Simulation summary

## gas-phase electron-impact dissociative ionization e + RuBr(CO)3 → Ru(CO)3⁺ + Br + 2e
CCSD(T)//ωB97X-D3(BJ) results
remark: not checked against measurements
0 K thermochemical threshold energy: 10.49 eV

## gas-phase dissociative electron attachment e⁻ + CoCp(OH2) → Co(OH2) + Cp⁻
PBE0-D3(BJ)//ωB97X-D3(BJ) results
remark: not checked against measurements
0 K thermochemical threshold energy: 1.44 eV

## HfH2⁻ formation by electron attachment to gas-phase HfH2F with loss of a neutral fluorine atom
ωB97M-V//ωB97X-D3(BJ) results
remark: not checked against measurements; a structure keeps a stray imaginary mode
0 K thermochemical threshold energy: 6.49 eV

## formation of the NbF2Cl2⁺/F⁻ ion pair in electron collisions with free NbF3Cl2 molecules
ωB97M-V//ωB97X-D3(BJ) results
remark: not checked against measurements
0 K thermochemical threshold energy: 9.59 eV

## InH(OH)⁺ + OH + 2e⁻ channel in electron ionization of gas-phase InH(OH)2
CCSD(T)//ωB97X-D3(BJ) results
remark: not checked against measurements
0 K thermochemical threshold energy: 10.93 eV

## Mn(CO)4⁻ formation by electron attachment to gas-phase MnH(CO)4 with loss of a neutral hydrogen atom
PBE0-D3(BJ)//ωB97X-D3(BJ) results
remark: not checked against measurements; the double hybrid and the other functionals disagree
0 K thermochemical threshold energy: 0.41 eV

## the gas-phase ion-pair formation e⁻ + MoCpCl → MoCl⁺ + Cp⁻ + e⁻
PBE0-D3(BJ)//ωB97X-D3(BJ) results
remark: not checked against measurements
0 K thermochemical threshold energy: 10.14 eV

## the gas-phase dissociative electron attachment e⁻ + CH2FO → CH2F⁻ + O, parent molecule: fluoromethoxy radical
r2SCAN-D4//ωB97X-D3(BJ) results
remark: not checked against measurements
0 K thermochemical threshold energy: 4.47 eV

## gas-phase dissociative electron attachment e⁻ + B(CH2tBu)Cl2 → B(CH2tBu)Cl + Cl⁻
PBE0-D3(BJ)//ωB97X-D3(BJ) results
remark: not checked against measurements
0 K thermochemical threshold energy: 1.53 eV

## Cl⁺ fragment ion production via e⁻ + GaF2Cl → GaF2 + Cl⁺ + 2e⁻ in the gas phase
CCSD(T)//ωB97X-D3(BJ) results
remark: not checked against measurements
0 K thermochemical threshold energy: 17.07 eV

## the gas-phase dissociative electron attachment e⁻ + FeCpH(CO)2 → FeH(CO)2⁻ + Cp
PBE0-D3(BJ)//ωB97X-D3(BJ) results
remark: not checked against measurements; the double hybrid and the other functionals disagree
0 K thermochemical threshold energy: 2.21 eV

## OsO⁻ formation by electron attachment to gas-phase OsOF with loss of a neutral fluorine atom
CCSD(T)//ωB97X-D3(BJ) results
remark: not checked against measurements; some of this molecule's thresholds have a large triples correction
0 K thermochemical threshold energy: 3.31 eV

## MoF4⁻ formation by electron attachment to gas-phase MoHF4 with loss of a neutral hydrogen atom
r2SCAN-D4//ωB97X-D3(BJ) results
remark: not checked against measurements
0 K thermochemical threshold energy: -0.29 eV

## gas-phase dissociative ionization e⁻ + c-C2H4O → C2H3O (SMILES [CH]1CO1) + H⁺ + 2 e⁻, parent molecule: ethylene oxide
PBE0-D3(BJ)//ωB97X-D3(BJ) results
0 K thermochemical threshold energy: 17.90 eV

## gas-phase dissociative electron attachment e⁻ + HfCpCl2 → HfCpCl + Cl⁻
r2SCAN-D4//ωB97X-D3(BJ) results
remark: not checked against measurements; a ground state's spin is unsure
0 K thermochemical threshold energy: 1.80 eV

## dissociative ionization of gaseous MnBr(CO)4 by electron impact to give MnBr(CO)3 + CO⁺ + 2 e⁻
ωB97M-V//ωB97X-D3(BJ) results
remark: not checked against measurements
0 K thermochemical threshold energy: 15.16 eV

## Br⁺ fragment ion production via e⁻ + SiFClBr2 → SiFClBr + Br⁺ + 2e⁻ in the gas phase
CCSD(T)//ωB97X-D3(BJ) results
remark: not checked against measurements
0 K thermochemical threshold energy: 15.65 eV

## gas-phase dissociative electron attachment e⁻ + Co(NH2)(chd) → Co(chd)⁻ + NH2, chd: 1,3-cyclohexadiene
PBE0-D3(BJ)//ωB97X-D3(BJ) results
remark: not checked against measurements; a ground state's spin is unsure
0 K thermochemical threshold energy: 2.91 eV

## the gas-phase dissociative electron attachment e⁻ + Ti(NMe2)2(OH) → Ti(NMe2)(OH)⁻ + NMe2
PBE0-D3(BJ)//ωB97X-D3(BJ) results
remark: not checked against measurements
0 K thermochemical threshold energy: 3.16 eV

## gas-phase DEA reaction CrO2Cl + e⁻ → CrOCl + O⁻
ωB97M-V//ωB97X-D3(BJ) results
remark: not checked against measurements; unsure, as CCSD(T) disagrees
0 K thermochemical threshold energy: 2.70 eV

## gas-phase DEA reaction RuO2 + e⁻ → RuO + O⁻
r2SCAN-D4//ωB97X-D3(BJ) results
remark: not checked against measurements
0 K thermochemical threshold energy: 3.67 eV

## gas-phase dissociative ionization e⁻ + cyclohexanone → C6H9O (SMILES O=C1[CH]CCCC1) + H⁺ + 2 e⁻
PBE0-D3(BJ)//ωB97X-D3(BJ) results
0 K thermochemical threshold energy: 17.30 eV

## dissociative ionization of gaseous La(NH2)3 by electron impact to give La(NH2)2 + NH2⁺ + 2 e⁻
ωB97M-V//ωB97X-D3(BJ) results
remark: not checked against measurements
0 K thermochemical threshold energy: 15.22 eV

## gas-phase dissociative ionization e⁻ + AlPhCl → AlCl⁺ + Ph + 2 e⁻
ωB97M-V//ωB97X-D3(BJ) results
remark: not checked against measurements
0 K thermochemical threshold energy: 11.03 eV